DFT results

Within HSE06, ordered ZnSn0.5Si0.5P2 in I-4, tetragonal is found to have a calculated band gap of 1.93 eV.

Within PBEsol+U+V (U and V by linear response), Ga2VO4 in Imma, orthorhombic (element: V) is found to have a largest moment of an atom by PBEsol+U+V of 2.22 μB.